Simulation summary

Compound & Space group & Case & Functional & Remark & Result \\
\hline
tetragonal Cu$_3$BiTe$_4$ & I4/mmm & - & r2SCAN meta-GGA & - & density of states N(E) averaged over approximately E$_F$ ± 0.2 eV 0.570 states/eV per atom \\
orthorhombic WPd$_2$ & Immm & +2% biaxial strain parallel to (001) & HSEsol & - & density of states N(E) averaged over approximately E$_F$ ± 0.2 eV 0.414 states/eV per atom; average Fermi velocity 6.770 10⁵ m/s; energy difference ΔE with respect to the unstrained lattice 19.50 meV per atom; mean in-plane stress σ$_∥$ (positive = tensile) 10.48 GPa \\
CdPbAs2 & P-4m2 & on the lattice of CdSnAs2 & LAK & - & density of states N(E) averaged over approximately E$_F$ ± 0.2 eV 0.093 states/eV per atom \\
orthorhombic molybdenum trisulphide (MoS$_3$) & Imma & ε$_{biax}$ = +2% in the (001) plane, all other strains zero & HSE06 hybrid DFT & - & density of states N(E) averaged over approximately E$_F$ ± 0.2 eV 0.510 states/eV per atom; energy difference ΔE with respect to the unstrained lattice 12.07 meV per atom; mean in-plane stress σ$_∥$ (positive = tensile) 5.034 GPa \\
hexagonal Ti$_2$SbP & P6$_3$/mmc & - & rSCAN & - & density of states N(E) averaged over approximately E$_F$ ± 0.2 eV 0.352 states/eV per atom \\
TaWRu4Ir2 & C2/m & - & MS-PBEl & - & density of states N(E) averaged over approximately E$_F$ ± 0.2 eV 0.763 states/eV per atom \\
tetragonal Au$_2$AgPd$_2$Sn & P$\bar{4}$m2 & same cell size and shape as Au$_2$AgIn$_2$Sn & DFT-LDA & - & density of states N(E) averaged over approximately E$_F$ ± 0.2 eV 0.484 states/eV per atom \\
cubic CoAl$_2$ & Fm$\bar{3}$m & - & SCAN & - & density of states N(E) averaged over approximately E$_F$ ± 0.2 eV 0.584 states/eV per atom; average Fermi velocity 6.029 10⁵ m/s \\
orthorhombic Ta$_2$TiMoP$_4$ & Pmm2 & - & SCAN & - & density of states N(E) averaged over approximately E$_F$ ± 0.2 eV 0.222 states/eV per atom \\
hexagonal Zr$_4$ZnSnC$_2$ & P$\bar{6}$m2 & - & HSE06 hybrid DFT & - & density of states N(E) averaged over approximately E$_F$ ± 0.2 eV 0.375 states/eV per atom \\
YAuAgAl & F-43m & on the lattice of YAuAgIn & DFT-LDA & - & density of states N(E) averaged over approximately E$_F$ ± 0.2 eV 0.433 states/eV per atom; average Fermi velocity 6.828 10⁵ m/s \\
orthorhombic ZrAgPdAu & Pmmm & same cell size and shape as ZrRhPdAu & r2SCAN+SOC & - & density of states N(E) averaged over approximately E$_F$ ± 0.2 eV 1.278 states/eV per atom; average Fermi velocity 2.291 10⁵ m/s \\
Hf2AlSi2 & Immm & +1.6% biaxial strain in the (010) plane & r2SCAN meta-GGA & - & density of states N(E) averaged over approximately E$_F$ ± 0.2 eV 0.403 states/eV per atom; energy difference ΔE with respect to the unstrained lattice 6.897 meV per atom; mean in-plane stress σ$_∥$ (positive = tensile) 3.964 GPa \\
tetragonal Pt$_2$NiRu$_5$ & I4/mmm & same cell size and shape as Co$_2$NiRu$_5$ & optB86b-vdW & - & density of states N(E) averaged over approximately E$_F$ ± 0.2 eV 1.179 states/eV per atom \\
SrPtCuZn & R3m & - & r2SCAN meta-GGA & - & density of states N(E) averaged over approximately E$_F$ ± 0.2 eV 0.355 states/eV per atom; average Fermi velocity 6.585 10⁵ m/s; intraband plasma frequency ω$_p$ (isotropic average) 4.933 eV; basal-plane Drude plasma energy ħω_p 5.723 eV; direction-averaged ρλ 16.37 10⁻¹⁶ Ω m²; basal-plane ρλ 12.60 10⁻¹⁶ Ω m² \\
trigonal Ge$_3$SeS$_5$ & P3m1 & same cell size and shape as Pt$_3$SeS$_5$ & DFT (PBEsol) & - & density of states N(E) averaged over approximately E$_F$ ± 0.2 eV 0.140 states/eV per atom \\
La2Pd2GeAs & P-6m2 & at 2 GPa & r2SCAN+D3(BJ)-ATM+SOC & - & density of states N(E) averaged over approximately E$_F$ ± 0.2 eV 0.548 states/eV per atom \\
orthorhombic Cu$_2$SiSe$_3$ & Imm2 & - & r2SCAN+SOC & - & density of states N(E) averaged over approximately E$_F$ ± 0.2 eV 0.074 states/eV per atom \\
orthorhombic RhAl$_3$ & Cmcm & same cell size and shape as AgAl$_3$ & rMS-RPBEl & - & density of states N(E) averaged over approximately E$_F$ ± 0.2 eV 0.440 states/eV per atom \\
rhombohedral TiTaNb$_2$Mo$_4$ & R$\bar{3}$m & - & r2SCAN+rVV10 & - & density of states N(E) averaged over approximately E$_F$ ± 0.2 eV 0.939 states/eV per atom \\
orthorhombic La$_2$PdIrIn$_4$ & Amm2 & - & optB88-vdW & - & density of states N(E) averaged over approximately E$_F$ ± 0.2 eV 0.662 states/eV per atom \\
tetragonal GdSnN & P4/nmm & at a pressure of 2 GPa & WC & - & density of states N(E) averaged over approximately E$_F$ ± 0.2 eV 0.480 states/eV per atom; spin polarization ratio near the Fermi energy 18.17 %; max. atomic spin moment m$_s$ 6.789 μ_B \\
orthorhombic Pb$_5$Ge$_2$Si$_3$ & Imm2 & same cell size and shape as Sn$_5$Ge$_2$Si$_3$ & DFT (PBEsol) & - & density of states N(E) averaged over approximately E$_F$ ± 0.2 eV 0.197 states/eV per atom \\
rhombohedral BaIrH$_6$ & R$\bar{3}$m & - & v2-sregTM & - & density of states N(E) averaged over approximately E$_F$ ± 0.2 eV 0.591 states/eV per atom; spin polarization ratio near the Fermi energy -90.96 %; max. atomic spin moment m$_s$ 0.875 μ_B \\
intermetallic Mo₂MnVPt₄ & Cmmm & in the unit cell of Ta₂MnVPt₄ & MS-B86bl & doubtful & density of states N(E) averaged over approximately E$_F$ ± 0.2 eV 0.691 states/eV per atom; spin polarization ratio near the Fermi energy -7.15 %; max. atomic spin moment m$_s$ 3.544 μ_B \\
hexagonal SnGe & P$\bar{6}$m2 & ε_[0001] = -1%, uniaxial & DFT (PBEsol) & - & density of states N(E) averaged over approximately E$_F$ ± 0.2 eV 0.049 states/eV per atom; energy difference ΔE with respect to the unstrained lattice 1.120 meV per atom; σ (uniaxial, tension positive) -1.146 GPa \\
hexagonal Cr$_2$InB & P6$_3$/mmc & - & r2SCAN meta-GGA & - & density of states N(E) averaged over approximately E$_F$ ± 0.2 eV 0.501 states/eV per atom; spin polarization ratio near the Fermi energy 30.69 %; max. atomic spin moment m$_s$ 1.431 μ_B \\
wurtzite indium bismuthide & - & - & HSE06 hybrid DFT & - & density of states N(E) averaged over approximately E$_F$ ± 0.2 eV 0.027 states/eV per atom \\
rhombohedral Nb$_2$Ni$_3$Co & R$\bar{3}$m & - & DFT-LDA & - & density of states N(E) averaged over approximately E$_F$ ± 0.2 eV 1.514 states/eV per atom \\
trigonal Pd$_2$In$_3$ & P$\bar{3}$m1 & ε_[11$\bar{2}$0] = +1%, uniaxial & revTPSS & - & density of states N(E) averaged over approximately E$_F$ ± 0.2 eV 0.303 states/eV per atom \\
rhombohedral V$_2$IrC & R3m & ε_[11$\bar{2}$0] = +1%, uniaxial & DFT-LDA & - & density of states N(E) averaged over approximately E$_F$ ± 0.2 eV 0.630 states/eV per atom; average Fermi velocity 2.958 10⁵ m/s \\
trigonal In$_2$Au$_2$Pd & P$\bar{3}$m1 & - & mBEEF & - & density of states N(E) averaged over approximately E$_F$ ± 0.2 eV 0.353 states/eV per atom \\